{"formula": "GaP (F-43m) with Ge replacing 1.56% of the Ga atoms (3.9×10²⁰ cm⁻³)", "case": "periodically doped with neutral impurities, r2SCAN cell parameters from before doping, excluding SOC", "xc": "DFT (r2SCAN)", "remark": "not checked against measurements", "calculated band gap of the undoped host [eV]": 1.851}
{"formula": "BP:Ge (F-43m, [Ge] = 1.3×10²¹ cm⁻³, 3.12% of the B sublattice)", "case": "periodically doped with neutral impurities, r2SCAN cell parameters from before doping, excluding SOC", "xc": "TASK on r²SCAN geometries", "remark": "not checked against measurements", "calculated band gap of the undoped host [eV]": 1.481}